[r2SCAN] CdTe in F-43m, No. 216, in shear on (001) along [110], other stresses relaxed: strain energy at 21% shear strain = 92.3 meV/atom, strain energy at 24.5% shear strain = 123.2 meV/atom, strain energy at 28% shear strain = 157.0 meV/atom, strain energy at 31.5% shear strain = 192.9 meV/atom, strain energy at 33.7% shear strain = 214.8 meV/atom, strain energy at 35% shear strain = 228.8 meV/atom
[r²SCAN on HSE06 geometries] wurtzite AlN in P63mc, Sr on Al's site, charge 0, spin 1/2, about Cs symmetry, nucleus: Al with 4 N at 1.85 to 1.90 Å, 1.9 Å from the atom with the most spin, mean of 2 alike: atomic spin population (Voronoi partitioning) = -0.006 electrons
[r2SCAN] amorphous Ga-Zn mixed oxide with a molar Ga-to-Zn ratio of 1:1, Ga atom (with a share of the trapped electrons; neighbours O at 1.88, 1.90 and 1.99 Å; nearest metal Zn at 2.34 Å; 4.6 Å from the defect) at interstitial H (charge -1; as a hydroxyl; nearest metals Zn at 2.5 Å, Zn at 2.6 Å, Zn at 3.0 Å, Ga at 3.0 Å and Zn at 3.2 Å) (remark: a learned potential made the glass; metals trap two of the electrons): s-electron gain inside the atomic sphere vs. the same atom with no defect = 0.12
[DLPNO-CCSD(T)/CBS//B3LYP-D4 plus ωB97M-V/SMD solvation] reaction in which ClO⁻ in water oxidizes the silicon–silicon bond of the Si model cluster SiHF2-SiH3, 3 further explicit waters, etchant at 1 mol/L, multistep oxidation (remark: this method missed its lab check): Gibbs free energy of the reactant complex relative to the separated reactants at 25 °C = 32.6 kJ mol⁻¹, Gibbs free energy at 25 °C of adduct intermediate Int1 referenced to the infinitely separated reactants = 27.0 kJ mol⁻¹, Gibbs energy ΔG of the 2nd intermediate (addition complex) relative to the infinitely separated reactants at 25 °C = -13.0 kJ mol⁻¹, Gibbs energy of the third transition state relative to the separated reactants (Si-O forms, Si-Si breaks and O-Cl breaks, 25 °C) = 7.1 kJ/mol, relative free energy of the product complex (PC) at 25 °C, with the sum of the isolated reactants set to zero = -503.8 kJ mol⁻¹
[r2SCAN] cubic Y2O3 in Ia-3, Si on Y's site next to a vacancy of O, charge +3, C1 symmetry, local vibrational mode: the highest of 4 (remark: its lab check passed, but had no case like this): harmonic frequency = 816 cm-1, harmonic vibrational frequency with silicon-30 substituted for the defect's silicon-28 atom = 804 cm-1
[PBEsol on HSE06 geometries] 4H-SiC, Mo_i center, 4H polytype, charge +3, spin 3/2, about C3v symmetry, nucleus: Si with 4 C at 1.84 to 1.99 Å and 1 Mo at 2.55 Å, 2.55 Å from the atom with the most spin, mean of 3 alike (remark: the ground state is unsure): atomic spin population (Voronoi partitioning) = 0.040 electrons
[transition-state theory on r²SCAN+rVV10] hydroxylated (101) surface of α-cristobalite SiO2 with 4.9 single silanol groups nm⁻², etch step (*O)3SiF + HF(g) + NH3(g) → (*O)2SiF2 + *OH + NH3(g) (HF breaking the Si-O back bond, with NH3 as the proton's relay), 1.63 nm² cell (remark: this method missed its lab check on barriers; the products lie above the transition state): log10 of the surface reaction rate constant in s⁻¹ at 25 °C, from the adsorbed state = -5.9, log10 of the surface reaction rate constant in s⁻¹ at 250 °C, from the adsorbed state = 2.1, log10 of the surface reaction rate constant in s⁻¹ at 600 °C, from the adsorbed state = 6.3
[r²SCAN+rVV10] initially bare NiSi(010) surface (Pnma, shortest axis b) at an adsorbed N coverage of 10.6 nm⁻², reaction NH3(g) → N(surface) + 3/2 H2(g), 1.13 nm² cell (remark: not checked against measurements; a rebuilt layer, which a real surface needn't reach; the starting surface has a lower form): cumulative average reaction energy up to this coverage, starting from zero = 0.01 eV
[r²SCAN-D4//ωB97X-D3(BJ)] reactant complex (RC) for PtF6 + CH3CH(CH3)OH → Pt(CH3CH(CH3)O)F5 + HF (protolysis, gas phase), triplet (remark: not checked against measurements; strong spin-orbit coupling is left out): enthalpy relative to the separated reactants at 298 K = -113.2 kJ mol⁻¹
[ωB97X-D3(BJ)] gas-phase abstraction Ru(Me-amd)2(CO)2 + OH → Ru(CH3NC(CH2)NCH3)(Me-amd)(CO)2 + H2O, Me-amd: N,N'-dimethylacetamidinate: Hirshfeld stockholder charge on the first product's ruthenium atom = 0.42 e, distance between the newly bonded O and H atoms in the second product = 0.96 Å, Mayer's bond order for the new oxygen-hydrogen bond in the second-listed product = 1.00, Hirshfeld partial charge q(O) in the second product = -0.33 e
[r2SCAN] rutile GeO2 in P42/mnm, No. 136, Rh_Ge center: nearest-neighbour Rh–O distance, charge state +1 = 1.93 Å, Rh dopant offset from the lattice site at q = +1 = 0.00 Å, nearest-neighbour Rh–O distance, charge state 0 = 1.94 Å, Rh dopant offset from the lattice site at q = 0 = 0.00 Å, nearest-neighbour Rh–O distance, charge state -1 = 1.98 Å, Rh dopant offset from the lattice site at q = -1 = 0.00 Å
[HSE06] O vacancy with 2 H atoms added near the interface between HfO2 and Ge(001), 0.4 Å into the amorphous HfO2 from interface 1, the upper (001) face of Ge against HfO2 (remark: one site in one model): net spin polarization N↑ − N↓ in charge state +4 = 0.00 Bohr magnetons
[transition-state theory with Eckart tunneling on ωB97M-V//ωB97X-D3(BJ)] gas-phase ligand exchange Ti(CH3)2Cp2 + AlCl3 → Ti(CH3)Cp2Cl + Al(CH3)Cl2 (remark: not checked against measurements; overstated, as the saddle lies below the reactants): log10 k_HPL at 100 °C (k in cm³/molecule/s) = -9.6, log10 k_HPL at 200 °C (k in cm³/molecule/s) = -10.0, log10 k_HPL at 300 °C (k in cm³/molecule/s) = -10.9, log10 k_HPL at 400 °C (k in cm³/molecule/s) = -11.6
[r²SCAN on HSE06 geometries] ferroelectric orthorhombic HfO2, (Y_Hf–Zr_Hf) defect complex, charge 0, spin 1/2, about C1 symmetry, nucleus: Zr with 7 O at 2.04 to 2.25 Å, part of the defect, 4.38 Å from the atom with the most spin (remark: the isotropic part is numerically unsure by about 3 MHz; the electron may be partly the host's own; the isotropic part lacks core polarization; in a test radical the isotropic part was over 25% off the all-electron value): a_iso(⁹¹Zr) = -0.06 MHz
[ωB97M-V//ωB97X-D3(BJ)] gas-phase dissociation As(NEtMe)2(OH)⁺ → As(NEtMe)(OH)⁺ + NEtMe (remark: not checked against measurements): E_diss at 0 K = 1.42 eV
[r²SCAN+rVV10] ZnF2(110), reaction Zn(acnac)* + F* → Zn vacancy + ZnF(acnac)(g) (acnac = 4-iminopent-2-en-2-olate) at a top Zn atom (originally bonded to 5 F), 1.65 nm² cell (remark: not checked against measurements): etch product desorption energy = 4.05 eV
[r²SCAN ΔSCF on r²SCAN+rVV10 geometries] pristine GaAs(110), N atom (in C6H18N3Ti; bonded to 2 C and Ti; one of 2 alike) of the adsorbed product of the step Ti(NMe2)4 → Ti(NMe2)3* + NMe2*, coverage 0.74 per nm² (remark: not checked against measurements; the product may have lower forms; less sure, as electrons probably drifted into a level that the hole pulls down): ΔEB(N 1s) relative to N bound to 2 C and Ti in TDMAT vapor = 0.63 eV, final-state (screening) part of the N 1s shift (relative to N bonded to 2 C and Ti in gaseous Ti(NMe2)4) = -1.56 eV
[HSE06] MgO in Fm-3m, Nb on Mg's site, net spin 0 μB at charge +3 and 1 μB at charge +2 (remark: the carrier changes its orbital on the way; such barriers missed their lab check, and real ones can be far lower): Marcus barrier for electron capture in charge state +3 = 1.36 eV, classical barrier to hole trapping by the defect in charge state +2, from configuration-coordinate curves = 0.42 eV, Marcus hole-capture barrier, q = +2 = 0.38 eV
[r²SCAN+rVV10//rev-vdW-DF2] Ni(CH2CHCH)Cp adsorbed on Al-terminated Ni2Al3(10-11) (remark: the same calculation in rev-vdW-DF2 missed its lab check; some starts fell apart, so it may be short-lived): energy of formation from Ni(s), CH4(g) and H2(g) = 7.81 eV
[r2SCAN] alpha-Al2O3 in R-3c, No. 167, N_O center, net spin 1 μB at charge +2 and 0 μB at charge +1 (remark: the spin is unsure): generalized coordinate change ΔQ, charge states +2/+1 = 1.72 amu^½ Å, largest shift in atomic position between the relaxed +2 and +1 charge states = 0.29 Å
[HSE06 on r²SCAN+rVV10 geometries] zinc blende GaN with Li on 2.08% of the cation sites and Hf on 4.17% of the cation sites, stress-free, one quasi-random Ga45Hf2LiN48 cell (remark: this method missed its lab check): theoretical bandgap (counting any defect levels) = 2.6 eV
[r²SCAN with semicore states] amorphous Ga-Zn mixed oxide with a molar Ga-to-Zn ratio of 1:5, Zn atom (bonded to 5 O at 2.01 to 2.34 Å), defect-free, quenched sample 5 (remark: such values missed their lab check; a learned potential made the glass; the sign means little, as η is near 1): C_Q(⁶⁷Zn) = -14.0 MHz
[RPBE] a single Pd adatom at a close-packed step of Ag(100) (remark: the same calculation in r2SCAN+rVV10 missed its lab check on barriers): Ed on the upper terrace (hop mechanism) = 0.693 eV, energy barrier for hops parallel to the step, at its lower edge = 0.375 eV, activation energy for hopping down over the step edge, starting at the upper edge = 0.889 eV, ΔEES for the hopping mechanism, ETS(descent) − ETS(terrace) = 0.172 eV, activation energy for step descent via the exchange mechanism, starting at the upper edge = 0.371 eV, EES (exchange), descent saddle relative to terrace saddle = -0.346 eV
[r²SCAN on r²SCAN+rVV10 geometries] bare Ta(110) slab, Ga atom (in C2H5Ga; bonded to C, and to 3 Ta of the surface) of reacted GaEt3 (split into C2H5Ga (on Ta), C2H5 (on Ta), C2H4 (on Ta) and H (on Ta)), coverage 0.81 per nm² (remark: other products may be lower): ground-state QTAIM charge of Ga = 0.05 e, atoms-in-molecules (AIM) charge on Ga with the core vacancy present and its charge counted = -0.23 e, Bader electron gain ΔN of the adsorbate in response to core ionization (overestimates the transferred charge) = 1.21